Simulation summary

K3Ti8O17 [Cm] by hybrid DFT (HSE06) → sizes of the largest moments within atomic spheres (Ti) 0.59 μB
trigonal K2MnO8P2 [P-3, no. 147] by hybrid DFT (HSE06) → sizes of the largest moments within atomic spheres (Mn) 2.62 μB